Computed values

DFT-r2SCAN predicts that an O atom (bonded to 2 In and 1 Ga; 2.60 Å from the defect) at an O vacancy (charge +2; the missing O was bonded to 3 In and 1 Zn; nearest metals In at 2.1 Å, Zn at 2.2 Å, In at 2.4 Å, In at 2.9 Å and Ga at 3.0 Å) in am-InGaZnO4 (remark: not checked against measurements; a learned potential made the glass; without the cell's charged background, about 0.2 eV higher per unit of positive charge; with the core hole its sign may differ) has an initial-state O 1s binding-energy shift (relative to its element's mean in the defect-free film) of -0.22 eV and an initial-state O 1s binding-energy shift (relative to the same atom without the defect) of 0.18 eV.